| Crystal | System | Method | Remark | Energy change on moving the solute from a substitutional site in bulk Rh to the segregation site [eV] |
|---|---|---|---|---|
| zirconium solute at the Σ11[1$\bar{1}$0](113) symmetrical tilt grain boundary in face-centered cubic rhodium | on the Rh site under the strongest compression, 1 solute/0.84 nm² | r²SCAN | this method missed its lab check | 0.04 |